Crystal; System; Functional; Remark; Maximum potential energy along the trajectory relative to the perfect crystal [eV]
Si3N4 (trisilicon tetranitride); Si recoil, β-Si3N4 structure, bonded to 4 N, 182-atom cell at 0 K, kicked about 3° off the line of one of its bonds, away from that neighbour, 68° from pointing at a bonded neighbour, 87° from the c axis, on a line that passes 1.4 Å from the N atom 4.8 Å ahead, one trajectory after a recoil of 39.1 eV; HSE06 on r2SCAN geometries; not checked against measurements; 31.68